Computed values

## thermal ALD of Mo on Mo(110) from MoO2Cl2, then (CH3)3CNH2, doses: 10 Pa for 2 s then 100 Pa for 10 s, with 5 s purges
a mean-field microkinetic model on r²SCAN+rVV10//rev-vdW-DF2 (worse than guessing on published processes) results
remark: this model missed its lab check; saturation is unsure, as dense layers rebuild the surface; no growth of Mo; that may be false, as this functional puts deposition too far uphill; not yet steady
net GPC (Mo, 100 °C): 0.0056 atoms/nm²